First-principles data

The neutral Al self-interstitial (Al$_{i}$) in In$_{2}$AlTe$_{4}$ [I$\bar{4}$2m, no. 121] (28-atom cell, μ$_{i}$ = μ$_{i}$(pure element)) was studied in DFT (PBEsol), where its defect formation energy equals 1.3 eV. Within r2SCAN+D3(BJ), Ag$_{2}$SnTiS$_{4}$ [Pmn2$_{1}$, no. 31] (remark: doubtful) is found to have a hole mass (harmonic mean over directions) of 1.913 m_e. Within HISS+SOC, the (100) surface of CaZrV2O8 [I-4m2] (7.0 Å film) (remark: doubtful: it includes the strain energy of another functional's geometry) is found to have a surface energy of 0.5 J/m². Within DFT (PBEsol), BaAu$_{3}$Si [I4mm, no. 107] is found to have a lowest optical phonon at the zone centre (negative if imaginary) of 15.53 cm⁻¹. LaGa$_{2}$Al$_{4}$ [Cmmm, no. 65] was studied in DFT (PBEsol), where its calculated band gap equals 0.0 eV. Within r2SCAN meta-GGA, a Rh substitutional on Co (Rh$_{Co}$) (site 1 of 2) in G-phase Ti$_{6}$Co$_{7}$Al$_{16}$ (1 out of 7) is found to have a density of states within about 0.4 eV of the Fermi level of 0.708 states/eV per atom. The (001) surface of NiSiO3 [C2/c] (4.9 Å film) was studied in DFT (PBEsol), where its largest spin moment on one atom equals 1.651 μB. Within rev-vdW-DF2, Au substituting for W in WAs2 [C2/m] (1 in 12) is found to have a density of states within about 0.4 eV of the Fermi level of 0.436 states/eV per atom. Within r2SCAN meta-GGA, Y$_{5}$Te [P4/mmm, no. 123] is found to have a lattice constant a of 3.893 Å, a lattice constant c of 12.26 Å, a density of 5.112 g/cm³, a mean distance to the nearest neighbour of 3.381 Å and a shortest distance between two atoms of 3.255 Å. A Na substitutional on Ta (Na$_{Ta}$) (site 2 of 2) in 6R-tantalum disulfide [R3m, no. 160] (1 out of 8) was studied in optB86b-vdW, where its density of states within about 0.4 eV of the Fermi level equals 0.487 states/eV per atom. A neutral vacant Mg site (Va$_{Mg}$) in MgTi$_{2}$C [P6$_{3}$/mmc, no. 194] (32-site supercell) was studied in DFT-LDA, where its density of states within about 0.4 eV of the Fermi level equals 0.792 states/eV per atom. Within r2SCAN meta-GGA, a neutral vacant Ta site (Va$_{Ta}$) (site 2 of 3) in Ta$_{3}$WMo$_{8}$ [P1, no. 1] (24-site supercell) (remark: doubtful: the result may have an error that comes from the set-up or the analysis) is found to have a mean outward shift of the defect site's first shell of neighbours of -0.035 Å.